Computed values

Na<sub>2</sub>O (Fm-3m, no. 225) by AFQMC on cohesion (against r²SCAN) -> cohesive energy correction ΔE<sub>coh</sub> from AFQMC 0.04 eV/atom
grattarolaite (Fe3O3(PO4)) (R3m) by r²SCAN+U -> formation enthalpy -1.97 eV/atom
AcAlO<sub>3</sub> (Pm-3m, no. 221) by r²SCAN -> modulus of rigidity 135 GPa, elastic modulus 331 GPa
Ca<sub>2</sub>Pd<sub>2</sub>Ge (Fdd2, no. 43) by r²SCAN -> formation enthalpy -0.82 eV/atom